DFT results

r2SCAN meta-GGA run on Mg_Ga substituent at a Ga dangling-bond site with three N back-bonds near the SiO2/polar-GaN interfaces, 0.6 Å into the GaN from its (0001) gallium-face interface with SiO2 (interface 1) (remark: one site in one model; shallow levels aren't counted) finished: equilibrium defect charge state across the full band gap of GaN = 0.00 e